Computed values

ScHf3S6 (space group C2/m) | r2SCAN | occupation n_3d per Sc atom 1.8 | occupation n_5d per Hf atom 2.9 | occupation n_3p per S atom 4.6 | normalized first moment of the occupied S 3p projected density of states about EF -4.71 eV
CaNiPdAs2 (space group I-4m2) | r2SCAN | occupation n_4p per As atom 3.9 | normalized first moment of the occupied As 4p projected density of states about EF -4.27 eV
PuVCl5 (space group P2_1/m) | r²SCAN+U+rVV10 | occupation n_6d per Pu atom 1.8 | occupation n_5f per Pu atom 5.2 | occupied Pu 5f band centre relative to the VBM -0.93 eV | occupation n_3d per V atom 3.6 | occupied V 3d band centre relative to the VBM -0.97 eV | occupation n_3p per Cl atom 5.4
Rb2BaNpS4 (space group P2/m) | r²SCAN+rVV10 | occupation n_4p per Rb atom 6.0 | occupied Rb 4p band centre relative to the VBM -10.81 eV | occupation n_5p per Ba atom 6.0 | occupied Ba 5p band centre relative to the VBM -12.00 eV | occupation n_6d per Np atom 2.3 | occupation n_5f per Np atom 3.9